Calculated properties

formula	space group	theory	bulk modulus [GPa]	expt.
alpha-Sn	Fd-3m	LAK	36	bulk modulus 42.5 GPa (semiconducting form)
hexagonal BrCa2P	#187	DFT-PBEsol	37	-